Simulation summary

YAl3F12 in Im-3m; PBE; energy of mixing from YF3 and AlF3 in the Pm-3m structure: 54.28 meV/atom
YAlF6 in P4/mmm; MS2 (remark: doubtful: it includes the strain energy of another functional's geometry); energy of mixing from YF3 and AlF3 in the Pm-3m structure: 64.26 meV/atom
Y3AlF12 in Im-3m; PBE (remark: doubtful: the cell and its end members may not have kept one structure); energy of mixing from YF3 and AlF3 in the Pm-3m structure: 52.84 meV/atom